DFT results

Formula	Symmetry	Case	Method	Remark	Result
SrYGa	I4/mmm	-	PET-OMAD-S (machine-learned potential)	without LO-TO splitting	highest zone-center phonon 161 cm-1
BaAgC$_{2}$	P4/mmm	-	GGA-PBEsol	-	formation energy 1.53 eV/atom
BaPdO$_{3}$	P6$_{3}$mc	-	r²SCAN	-	calculated smallest direct gap 2.093 eV
KNaMgZnP$_{2}$	Pmm2	-	LDA	-	energy of mixing from KNaMg2P2 and KNaZn2P2 in the P4mm structure -2.632 meV/atom
Cs2Li4BiSb	Pmm2	-	r²SCAN	-	volume 32.9 Å³/atom
Pb$_{2}$CdSnTe$_{4}$	R-3m	-	PBE0	-	volume 32.3 Å³/atom
Ru$_{2}$ZnAl$_{3}$	Cmmm	-	PET-OMAD-S (machine-learned potential)	doubtful: the cell is unstable against strain in DFT	bulk modulus 167 GPa
TiIrRhPt	Pmmm	+1.5% uniaxial strain along [100]	HSE	-	lowest optical phonon at the zone centre (negative if imaginary) 126.0 cm⁻¹